Simulation summary

r²SCAN predicts that Li2ZnGe [P6_3/mmc, no. 194] has an intrinsic resistivity at 300 K of 27.5 micro-ohm cm.
r2SCAN, harmonic gives MgNiH3 [Pm-3m, no. 221] (at: R) a softest optical mode frequency at the Γ point (r2SCAN, negative for an unstable mode) of 152 cm⁻¹, an ω_max(Γ) (r2SCAN, no LO-TO splitting) of 1435 cm⁻¹, a lowest wavenumber of the cell-doubling phonons calculated with r2SCAN (negative if imaginary) of -200 cm⁻¹, a r2SCAN most negative phonon frequency (0 if no imaginary modes) of -200 cm⁻¹, a r²SCAN maximum phonon frequency ω_max of 1789 cm⁻¹ and an octahedral rotation mode frequency (r2SCAN, negative means imaginary) of -200 cm⁻¹.
r²SCAN gives Li2Si [R-3m, no. 166] a signed distance to the hull of all other phases (positive above) of 34 meV atom⁻¹.
r²SCAN predicts that BaBrO2(ClO2) [Cm] has a ΔHf of -0.87 eV atom⁻¹.
GGA-PBEsol gives LaYCd2In2 [P3m1] a density of 7.39 g/cm3 and a N(EF) of 0.17 per eV per atom.
r²SCAN predicts that ScCoC2 [Amm2, no. 38] has a ΔHf of -0.35 eV atom⁻¹.
HSE gives YCuS2 [P3m1, no. 156] a calculated band-gap energy of 2.35 eV.
r²SCAN predicts that ZrNI (zirconium nitride iodide) [Ama2, no. 40] has an electronic dielectric constant of 5.58.
DD-r2SCANH with spin-orbit coupling gives H3SI [R3m, no. 160] a calculated band-gap energy of 5.33 eV.
r2SCAN+rVV10 predicts that Na(NH3)I [P2_1/m, no. 11] (remark: without LO-TO splitting) has a maximum zone-center phonon frequency (no LO-TO splitting) of 3521 cm⁻¹.
PBEsol, quasi-harmonic to first order predicts that Cu2ZnGa [Pnma, no. 62] has a PBEsol coefficient of linear thermal expansion (CLTE) at 300 K, averaged over the three axes of 19.5 10⁻⁶/K, an average Grüneisen parameter at 300 K (PBEsol) of 2.36 and a PBEsol thermal pressure coefficient at 300 K of 7.41 MPa/K.
r2SCAN, of the electrons alone, at long wavelengths gives Y2AsO3F3 [P-1] an optical birefringence of 0.106 and a refraction index of 1.709.
r²SCAN gives Zr3InB [Pm-3m, no. 221] a magnetic moment of 0.00 μB/atom.
r2SCAN+D4 gives Te2SeO7 [Pmn2_1, no. 31] a magnetic moment of 0.00 μB/atom.
r²SCAN gives ScNb3C4 [Pm-3m, no. 221] a transport spin polarisation Pt (negative for minority spin) of 0.0 %, a minimum plasma frequency over all directions of 5.77 eV, an ωp (maximum over directions) of 5.77 eV, a mean ρλ of 10.7 10⁻¹⁶ Ω m², a resistivity × electron MFP, best axis of 10.7 10⁻¹⁶ Ω m² and a resistivity × electron MFP, worst axis of 10.7 10⁻¹⁶ Ω m².
vdW-DF-cx gives SnF [P6/mmm, no. 191] a magnetic moment of 0.00 μB/atom.
r2SCAN+rVV10 gives Ga2AsS2 [P-3m1, no. 164] a me* of 0.45 m0.
r2SCAN+rVV10 predicts that thortveitite-type manganese(II) pyroarsenate has a largest atomic magnetic moment of 4.17 μB, a spontaneous magnetization of 0.00 T and an energy of the lowest non-ferromagnetic order relative to the ferromagnetic state of -13 meV per magnetic atom.
r²SCAN gives Zr3Ti2Si3B [P6_3/mcm, no. 193] (remark: the magnetic order is undecided) a magnetic moment of 0.00 μB/atom.
GW (G₀W₀@r2SCAN) gives double perovskite barium lutetium tantalate a calculated band-gap energy of 5.49 eV.
r2SCAN with independent particles and r2SCAN's gap, where absorption reaches 1 per μm gives KGa3 [I-4m2, no. 119] (remark: by direct transitions alone, 0.11 eV above the indirect gap) an E(α = 1 μm⁻¹) of 0.53 eV.
r2SCAN+rVV10 predicts that Mg2Zn2Nb2O9 [P-3c1, no. 165] (no spin) has a volume per atom of 10.7 Å^3/atom.
HSE gives LaTeBr [Pmmn, no. 59] a calculated band-gap energy of 2.66 eV.
Boltzmann equation in PET-OMAD (on a structure that the potential relaxed and DFT didn't) predicts that PtSnS [Pca2_1, no. 29] (temperature: 300) has a mean phonon thermal conductivity κph at 300 K from the Peierls-Boltzmann equation with a learned interatomic potential of 15.20 W m-1 K-1, a phonon thermal conductivity in the direction of highest conductivity at 300 K from Boltzmann transport calculations with an ML potential of 16.20 W m-1 K-1, a lattice thermal conductivity along the least conductive direction at 300 K (BTE, machine-learned potential) of 13.7 W m-1 K-1, a κL anisotropy (max/min) at 300 K from the phonon BTE with an ML potential of 1.18, an average isotopically pure lattice thermal conductivity at 300 K (BTE, machine-learning potential) of 15.90 W m-1 K-1 and a mean frequency-normalised phonon linewidth at 300 K from MLIP-based Boltzmann transport of 0.3 %.
r2SCAN+D4 gives TaCCl [Pmmn] a calculated band-gap energy of 0.00 eV.
GGA-PBEsol predicts that CaMgIn2 [Fm-3m, no. 225] has a magnetic moment of 0.00 μB/atom.
r2SCAN+rVV10 gives Cs2CdH4 [I4/mmm, no. 139] a magnetic moment of 0.00 μB/atom.
r2SCAN, from the Fermi surface predicts that Zr3Mo2Al3B [P6_3/mcm, no. 193] has a mean plasma frequency of 2.87 eV.
r²SCAN predicts that Ti2PN [P6_3/mmc, no. 194] has a magnetic moment of 0.00 μB/atom.
r2SCAN+rVV10 predicts that KTlC4 [P-3m1] has a density of 4.37 g/cm3, a signed distance to the hull of all other phases (positive above) of -1 meV atom⁻¹, an atomisation energy per atom of 5.76 eV atom⁻¹ and a N(EF) of 0.22 per eV per atom.
r²SCAN gives YMgPb [I4/mmm, no. 139] a ΔHf of -0.57 eV atom⁻¹.
r2SCAN+rVV10 gives PbLa2S4 [Pnma, no. 62] a volume per atom of 26.5 Å^3/atom.